| Formula | Space group | Case | Method | Substitution energy E_sub [eV] |
|---|---|---|---|---|
| Ca2Zn2Bi3 | P-1 | Pb substituting for Bi (next to 1 Bi, 6 Ca and 1 Zn), 1 in 12 | DFT-HSE06 | 0.55 |
| HfTaGe | I4/mmm | Si substituting for Ge, 1 in 10 | DFT-PBEsol | -0.25 |